compound; symmetry; case; method; remark; result; measured
hexagonal PdCo7; P-6m2; -; GGA-PBEsol; -; energy of formation 0.04 eV/atom; -
VAu3; P63/mmc; -; HSE06 hybrid DFT; -; largest spin moment on one atom 2.736 μB; -
tetragonal magnesium boronitride; P4/mmm; -1% biaxial strain parallel to (001); GGA-PBEsol; -; "median energy of the optical transitions 6.484 eV; energy relative to the unstrained cell 2.065 meV/atom; mean in-plane stress, positive in tension -3.012 GPa"; -
rhombohedral C4Cl3CoO4Ge; R3; -; TASK; -; mean electron mass 3.69 m_e; -
tetragonal ordered Hf0.75Zr0.25O2; I-42m; +2% biaxial strain parallel to (001); PET-OMAD-S (machine-learned potential); -; volume 11.3 Å³/atom; -
monoclinic C4Se6; P21/c; at 2 gigapascals; rVV10; doubtful; mean electron mass 1.28 m_e; -
orthorhombic Pd2Mn; Cmcm; cell parameters taken from MnFe2; r2SCAN meta-GGA; -; "density of states within about 0.2 eV of the Fermi level 1.017 states/eV per atom; spin polarisation near the Fermi level 44.76 %; largest spin moment on one atom 3.205 μB"; unstrained Pd2Mn (orthorhombic, Pnma): ordered moment = 4 μB (powder, for Mn, sample with 32 at% Mn, neutron diffraction)
hexagonal Al3Fe2RhHf3; P-62m; -; MACE-MPA-0 (machine-learned potential); -; energy of formation -0.56 eV/atom; -